Computed values

We ran HSE06 hybrid DFT on a (001) slab of W₃Ta₂ (≈8-Å-thick layer, film plane {100} in the underlying cubic frame, outermost W exchanged for Nb) and found that its work function is 3.93 eV.
We ran r2SCAN meta-GGA on Ca2Sb2O2Se3 in C2/m and found that its energy of formation is -1.66 eV per atom.
When Re at the Nb position (Re_Nb) in monoclinic aluminum niobate (1 out of 6) is calculated with HSE06 hybrid DFT (remark: doubtful), the largest spin moment on one atom is 0.931 μB.
We ran DFT (PBEsol) on Al₃InP₂Sb₂ in No. 8 (remark: doubtful: the gap is so narrow that the bands may be inverted) and found that its hole mass (harmonic mean over directions) is 0.185 m_e.